DFT results

HfO$_2$ [#29], O vacancy adjacent to the Hf vacancy ($\mathrm{V_{O}}$–$\mathrm{V_{Hf}}$), charge -1, spin 1/2, on the O site with 3 Hf at a mean 2.10 Å, about C1 symmetry, nucleus: Hf with 8 O at 2.05 to 2.71 Å, 2.71 Å from the atom with the most spin by PBEsol on HSE06 geometries (remark: this charge is never the stable one; the electron may be partly the host's own; the isotropic part lacks core polarization) -> isotropic ¹⁷⁷Hf hyperfine coupling a -6.10 MHz, axial ¹⁷⁷Hf hyperfine coupling b (A∥ = a + 2b) -0.20 MHz